Computed values

When PtCu (Pm-3m) is calculated with r2SCAN meta-GGA, the ρ is 16.05 g/cm^3, the energy relative to the most stable decomposition products is 60 meV atom⁻¹, the cohesive energy per atom is 4.91 eV atom⁻¹ and the Fermi-level density of states is 1.16 per eV per atom. When PtCu (rhombohedral mineral, R-3m) is measured, the density is 15.63 g/cm³ (calculated from X-ray cell). When LaNi2Th2N5 (Immm) is calculated with GGA-PBEsol, the net magnetic moment μ is 0.00 μB/atom.